## monoclinic HfO$_{2}$, nearest-neighbor Cu$_{i}$–Sn$_{Hf}$ pair, lowest-energy configuration for each charge state
r2SCAN results
remark: not checked against measurements
trace of the relaxation volume tensor for q = -1, E$_{F}$ at the VBM: 19.4 Å^3
defect relaxation volume in charge state -1 at E$_{F}$ = E$_{CBM}$: 18.5 Å^3
dΔE_f/dε for (001) in-plane biaxial strain (positive in tension), q = -1, ε$_{F}$ = 0 at the VBM: -340 meV/%
strain derivative of the defect formation energy under uniaxial tension along [100], charge state -1, Fermi level at the VBM: -146 meV/%

## ordered Hf$_{0.5}$Zr$_{0.5}$O$_{2}$ [Pc], nearest-neighbor H$_{i}$–Ga$_{Hf}$ pair, ordered alloy, lowest-energy configuration for each charge state
DD-r2SCAN results
remark: not checked against measurements
trace of the relaxation volume tensor for q = -2, E$_{F}$ at the VBM: 3.1 Å^3
defect relaxation volume in charge state -2 at E$_{F}$ = E$_{CBM}$: -1.2 Å^3
dΔE_f/dε for (001) in-plane biaxial strain (positive in tension), q = -2, ε$_{F}$ = 0 at the VBM: -45 meV/%
strain derivative of the defect formation energy under uniaxial tension along [100], charge state -2, Fermi level at the VBM: 36 meV/%